tetragonal Ba₄Se₃S (#139) / r2SCAN+rVV10 / magnetization M 0.00 μ_B/atom